Computed values

At the DD-PBE0 on HSE06 geometries level, Pt at a substitutional site neighboring Te at a substitutional site in silicon (Si) (charge +1, spin 1/2, about Cs symmetry, nucleus: Pt with 3 Si at 2.32 to 2.33 Å and 1 Te at 2.59 Å, part of the defect and with the most spin) (remark: transition-metal guests' couplings missed their lab check; much of the isotropic part may be the PAW potential's error; the orbital term is left out, and may be large) shows an isotropic ¹⁹⁵Pt hyperfine coupling constant A_iso of -182 MHz.
At the r2SCAN on HSE06 geometries level, Pt on Al's site in wurtzite AlN [P63mc] (charge +2, spin 1/2, about Cs symmetry, nucleus: Pt with 4 N at 1.97 to 2.03 Å, part of the defect and with the most spin) (remark: transition-metal guests' couplings missed their lab check; much of the isotropic part may be the PAW potential's error; the orbital term is left out, and may be large; in a test radical the isotropic part was over 25% off the all-electron value) shows an isotropic ¹⁹⁵Pt hyperfine coupling constant A_iso of -677 MHz.